Calculated properties

[r2SCAN+rVV10] Tm2O2CN2 (P-3m1): volume = 13.1 Å³ per atom
[r2SCAN] ordered Hf2Cd0.5Zn0.5 (Cmmm): volume = 20.6 Å³ per atom
[r2SCAN+rVV10] HfLa3O (Pm-3m): volume = 25.9 Å³ per atom
[r2SCAN] BaGe7N10 (Pc): volume = 13.9 Å³ per atom